First-principles data

Q: What does r2SCAN+U give for BaBi₃Fe₃TiO₁₂ in R3, #146?
A: The frequency of the highest phonon mode is 771 1/cm, the highest LO phonon frequency at Γ is 770 1/cm, the phonon band center is 303 1/cm, the Debye temperature Θ_D based on the mean phonon frequency ⟨ω⟩ is 582 K, the largest gap in the phonon spectrum is 34 1/cm and the zero-point vibrational energy (ZPVE) is 56.4 meV/atom.

Q: What does r2SCAN+U give for cubic quadruple perovskite SrMn₇O₁₂ (remark: may be too low, without LO-TO splitting)?
A: The frequency of the highest phonon mode is 584 1/cm.

Task: estimate the DFT-r2SCAN result for YSc₂AlS₆ in R3, #146.
Answer: frequency of the highest phonon mode 410 1/cm, highest LO phonon frequency at Γ 410 1/cm, phonon band center 221 1/cm, Debye temperature Θ_D based on the mean phonon frequency ⟨ω⟩ 423 K, largest gap in the phonon spectrum 0 1/cm and zero-point vibrational energy (ZPVE) 41.0 meV/atom

Task: estimate the r2SCAN+rVV10 result for TlHoS2 in R-3m.
Answer: frequency of the highest phonon mode 293 1/cm, highest LO phonon frequency at Γ 293 1/cm, phonon band center 147 1/cm, Debye temperature Θ_D based on the mean phonon frequency ⟨ω⟩ 282 K, largest gap in the phonon spectrum 38 1/cm and zero-point vibrational energy (ZPVE) 27.4 meV/atom

Q: What does r2SCAN+rVV10 give for Cu2MgSnTe4 in I-42m?
A: The frequency of the highest phonon mode is 281 1/cm, the highest LO phonon frequency at Γ is 281 1/cm, the phonon band center is 130 1/cm, the Debye temperature Θ_D based on the mean phonon frequency ⟨ω⟩ is 249 K, the largest gap in the phonon spectrum is 48 1/cm and the zero-point vibrational energy (ZPVE) is 24.2 meV/atom.

Task: estimate the r2SCAN+rVV10 result for Ba₂Sr₂Bi₂O in I4/mmm, #139.
Answer: frequency of the highest phonon mode 346 1/cm, highest LO phonon frequency at Γ 284 1/cm, phonon band center 110 1/cm, Debye temperature Θ_D based on the mean phonon frequency ⟨ω⟩ 212 K, largest gap in the phonon spectrum 0 1/cm and zero-point vibrational energy (ZPVE) 20.5 meV/atom

Q: What does r2SCAN+rVV10 give for ordered MgSnAs₁.₅P₀.₅ in C2, #5?
A: The frequency of the highest phonon mode is 360 1/cm, the highest LO phonon frequency at Γ is 360 1/cm, the phonon band center is 189 1/cm, the Debye temperature Θ_D based on the mean phonon frequency ⟨ω⟩ is 363 K, the largest gap in the phonon spectrum is 21 1/cm and the zero-point vibrational energy (ZPVE) is 35.2 meV/atom.

Q: What does r2SCAN+U give for cubic BaVO₃ (remark: has imaginary modes; may be too low, without LO-TO splitting)?
A: The frequency of the highest phonon mode is 1349 1/cm.

Task: estimate the r2SCAN+rVV10 result for PdSnSe3 in C2/m.
Answer: frequency of the highest phonon mode 264 1/cm, phonon band center 147 1/cm, Debye temperature Θ_D based on the mean phonon frequency ⟨ω⟩ 283 K, largest gap in the phonon spectrum 16 1/cm, zero-point vibrational energy (ZPVE) 27.4 meV/atom and specific heat capacity at constant volume c_V (T = 298 K) 0.256 J g⁻¹ K⁻¹

Task: estimate the DFT-r2SCAN result for tungsten aluminium boride MAB phase.
Answer: frequency of the highest phonon mode 778 1/cm, phonon band center 357 1/cm, Debye temperature Θ_D based on the mean phonon frequency ⟨ω⟩ 684 K, largest gap in the phonon spectrum 34 1/cm, zero-point vibrational energy (ZPVE) 66.3 meV/atom and specific heat capacity at constant volume c_V (T = 298 K) 0.259 J g⁻¹ K⁻¹

Q: What does DFT-r2SCAN give for ErFe2B2 in I4/mmm?
A: The frequency of the highest phonon mode is 566 1/cm, the phonon band center is 311 1/cm, the Debye temperature Θ_D based on the mean phonon frequency ⟨ω⟩ is 596 K, the largest gap in the phonon spectrum is 0 1/cm, the zero-point vibrational energy (ZPVE) is 57.8 meV/atom and the specific heat capacity at constant volume c_V (T = 298 K) is 0.337 J g⁻¹ K⁻¹.

Task: estimate the DFT-r2SCAN result for alpha-barium fluorozirconate.
Answer: frequency of the highest phonon mode 586 1/cm, highest LO phonon frequency at Γ 586 1/cm, phonon band center 262 1/cm, Debye temperature Θ_D based on the mean phonon frequency ⟨ω⟩ 504 K, largest gap in the phonon spectrum 15 1/cm and zero-point vibrational energy (ZPVE) 48.8 meV/atom